1. interstitial O in a stack of amorphous ZrO2 between Pt(111) electrodes, 3.7 Å inside the electrode from interface 1, 9.9×10¹³ per cm²: LAK (remark: one site in one model; run without spin) Q$_{Bader}$(O) -0.87 e
2. beta-Si3N4 (P63/m), C on N's site next to interstitial O, charge +2, spin 1/2, on the N site with 3 Si at a mean 1.73 Å, about C1 symmetry, nucleus: Si with 3 N at 1.67 to 1.70 Å and 1 O at 1.78 Å, 2.62 Å from the atom with the most spin: HSE06 local spin population from Voronoi analysis 0.011 electrons, s-orbital spin population in the atom's PAW sphere 0.003 electrons, p-orbital spin population in the atom's PAW sphere 0.006 electrons, d-projected spin magnetization within the atom's PAW sphere 0.003 electrons
3. MoOBr3 adsorbed on Mo/Si-terminated tetragonal MoSi2(110): RPBE//rev-vdW-DF2 (remark: the same calculation in rev-vdW-DF2 missed its lab check on binding energies) adsorption free energy in the harmonic approximation at 200 °C and 10 Pa -1.43 eV, adsorption free energy in the harmonic approximation at 300 °C and 10 Pa -1.11 eV, adsorption free energy in the harmonic approximation at 400 °C and 10 Pa -0.80 eV
4. diamond cubic elemental silicon, nearest-neighbor B$_{Si}$–Pt$_{Si}$ pair, charge 0, spin 1/2, about C3v symmetry, nucleus: Si with 4 Si at 2.36 to 2.37 Å, 5.77 Å from the atom with the most spin, mean of 3 alike: r2SCAN on HSE06 geometries (remark: the isotropic part lacks core polarization) A$_{iso}$(²⁹Si) -6.60 MHz, A$_{dip}$(²⁹Si) (A∥ = A$_{iso}$ + 2A_dip) -1.39 MHz
5. 3R-MoS2 (R3m), Si on S's site, on the 3a site with 3 Mo neighbours at a mean 2.40 Å: HSE06 (remark: a lower state may be missing; a further charge may be stable; a charge may not be stable) lower end of the stable charge-state range -2 e
6. Ti2AlC (P63/mmc), Co migration by the vacancy mechanism, on Al's site, paired with a vacancy of Al: r2SCAN Co magnetic moment at the saddle point 1.54 μ_B, relaxation volume ΔV$_{rel}$ at the transition state -0.4 Å3, closest Co-Al contact in the saddle-point configuration 2.51 Å, closest Co-Ti contact in the saddle-point configuration 2.72 Å
7. Si on Hf's site near the interface of amorphous HfO2 on amorphous InGaZnO4, 2.5 Å into the amorphous HfO2 from interface 2, at a site bonded to 6 O: HSE06 (remark: one site in one model; a metastable level; the glass itself may hold the carrier; includes a wider rearrangement of the stack; this method missed its lab check) (+1/0) charge transition level above the a-HfO$_2$ VBM 0.43 eV, trap depth below the conduction band of amorphous HfO$_2$, +1/0 transition 5.13 eV
8. thermal ALD of ruthenium films on the Ru(0001) substrate by sequential exposures to [Ru(acac)3] and H$_2$, doses: 10 Pa for 2 s then 100 Pa for 10 s, with 5 s purges, acac: acetylacetonate: a mean-field microkinetic model on optB88-vdW//rev-vdW-DF2 (worse than guessing on published processes) (remark: this model missed its lab check; the model has no sink for the precursor's carbon, so any that stays limits growth; no growth of Ru, with solid C favoured; that may be false, as this functional puts deposition too far uphill) net Ru loading per cycle at T = 100 °C 0.00 atoms/nm²
9. perovskite SrTiO3 with 1 W for Ti and 1 Sr vacancy in 8 formula units, lowest arrangement found, stress-free, space group R3: PBEsol (remark: not checked against measurements) minimum Γ-point optical phonon wavenumber (39-atom cell, without LO/TO splitting) 45 cm⁻¹, ω$_{max}$(Γ) (optical modes, 39-atom cell, no LO-TO splitting) 889 cm⁻¹
10. one Hf atom on defect-free freestanding single-layer 1H-WSe$_2$: rev-vdW-DF2 on r2SCAN+rVV10 geometries (remark: not checked against measurements; a trap on the path costs more to leave; the highest hop lies on one face, not in the crossing; assumes that the spin changes freely) trans-sheet penetration energy barrier measured from the as-landed position 0.35 eV
11. initially bare Al(111), after adsorbing 29.0 F per nm², removal of one surface atom as AlF(g), 0.83 nm² cell: rev-vdW-DF2//r2SCAN+rVV10 (remark: not checked against measurements; a rebuilt layer, which a real surface needn't reach; an upper bound) lowest removal energy found among the sites, with any ligands supplied by the surface 4.17 eV
12. the gas-phase dissociative electron attachment e⁻ + BBr2I → BBrI⁻ + Br: B2GP-PLYP-D3(BJ)//ωB97X-D3(BJ) (remark: not checked against measurements) E$_{th}$ (thermochemical, 0 K) 2.52 eV
13. indium gallium zinc oxide (P2/m, No. 10), nearest-neighbor Al$_{Zn}$–Vac$_{O}$ pair, cation-ordered structure, O site coordinated by 2 Ga + 2 Zn, average distance 2.03 Å, total magnetic moment 1 μB for q = +2 and 0 μB for q = +1, metastable configuration for q = +2: r2SCAN (remark: one charge is never the lowest (negative U); the pair isn't bound at some charges; such barriers missed their lab check, and real ones can be far lower) non-radiative electron-capture barrier by Marcus theory, starting from charge state +2 0.00 eV, E$_b$,p (classical, CC diagram, q = +1 before capture) 0.06 eV, Marcus activation energy for hole capture by the defect in charge state +1 0.04 eV
14. silicon dangling bond back-bonded to three silicon atoms near the interface of HfO$_2$ with Si(001), 0.6 Å into the Si from interface 1, the upper (001) face of Si against HfO2, total charge 0, reaction: among the atoms of Si• + HF, a step that breaks Si-Si, Hf-F and O-H and forms Si-F, Si-H and O-Hf: LC-ωPBE (remark: one path at one site in one model; an end point may not be fully relaxed; the path dips below its end; not checked against measurements) E$_{FS}$ relative to neutral DB + HF(g) -0.93 eV
15. the gas-phase dissociative electron attachment e⁻ + InCl(AsH3) → In(AsH3) + Cl⁻: CCSD(T)//ωB97X-D3(BJ) (remark: not checked against measurements) E$_{th}$ (thermochemical, 0 K) 0.97 eV
16. O(2×1)/Mo(110) with threefold-hollow adsorption at θ_O = 0.5, surface O atom (bonded to 3 Mo, and to Si of the adsorbate; 0.3 Å above the adsorbate-free surface's top heavy atom) beside reacted SiH3(NiPr2) (split into C6H16NSi (on O) and H (on Mo)), at a coverage of 0.89/nm²: PBEsol ΔSCF on r2SCAN+rVV10 geometries (remark: its lab check passed, but had no case like this; other products may be lower) O 1s BE (vs. E$_F$, one-point calibration to experiment) 531.62 eV